Simulation summary

Task: estimate the DFT-HSE06 result for Vac_Pt[0] in Fe2Pt (Pnma) (supercell of 24 atoms, under iron-rich conditions) (remark: doubtful: it includes the strain energy of another functional's geometry).
Answer: ΔEf 1.33 eV

Task: estimate the DFT-HSE06 result for Vac_Ni[0] (site 4 of 4) in TiNi9Sb2 (P4/mmm) (48-atom supercell, elemental reference states) (remark: doubtful: it includes the strain energy of another functional's geometry).
Answer: ΔEf 1.34 eV

Q: What does DFT-PBEsol give for Vac_Pd[0] (next to 10 Pd and 2 Y) in YPd7 (Fm-3m) (supercell of 32 atoms, under palladium-rich conditions)?
A: The ΔEf is 1.35 eV.

Q: What does GAM give for Hg_Cd[0] (site 4 of 5) in Cd5Hg2ZnS8 (P1) (32-atom supercell, elemental reference states) (remark: doubtful: it includes the strain energy of another functional's geometry)?
A: The ΔEf is 1.25 eV.

Q: What does SevenNet-l3i5 (machine-learned potential) give for Al_Sb[0] (site 1 of 3) in InAl5As3Sb3 (P3m1) (36-atom supercell, elemental reference states)?
A: The ΔEf is 1.60 eV.

Task: estimate the OFR2 result for Vac_Nb[0] in PbNbO3 (Pm-3m) (40-atom supercell, elemental reference states) (remark: doubtful: it includes the strain energy of another functional's geometry).
Answer: ΔEf 1.88 eV

Task: estimate the rVV10 result for a neutral S vacancy (site 1 of 10) in TiSn3NbS10 (P3m1) (45-atom cell, from the pure elements).
Answer: ΔEf 1.40 eV

Task: estimate the DFT-r2SCAN result for a neutral Pt vacancy (site 3 of 3) in Sr2Pt4AlSi3 (P-4m2) (30-atom cell, from the pure elements).
Answer: ΔEf 2.88 eV